Calculated properties

HSE06 gives a Si vacancy near the interface of SiO2 on the polar faces of 4H-SiC (0.7 Å into the 4H-SiC from interface 1, the Si face, (0001), of 4H-SiC against SiO2) (remark: one site in one model; one charge is only metastable; this method missed its lab check) a Fermi level above the 4H-SiC VBM at which charge states -3 and -4 have equal formation energy of 3.45 eV.